At the r²SCAN level, an O atom (bonded to 1 Ga and 2 Zn; 3.01 Å from the defect) at an O vacancy holding one H (charge -1; as H on metal; the missing O was bonded to 2 Ga and 1 Zn; nearest metals Ga at 1.8 Å, Ga at 1.9 Å, Zn at 2.4 Å, Zn at 3.1 Å and Zn at 3.3 Å) in a-InGaZnO4 (low density, 5.24 g/cc) (remark: not checked against measurements; a learned potential made the glass; metals trap two of the electrons, and in HSE06 such forms are almost never as stable as charge +1; without the cell's charged background, about 0.2 eV higher per unit of positive charge; with the core hole its sign may differ) shows an initial-state contribution to the O 1s binding energy shift from the average over O atoms in the defect-free film of -0.45 eV and an initial-state O 1s core-level binding energy shift relative to the same atom in the defect-free structure of -0.12 eV.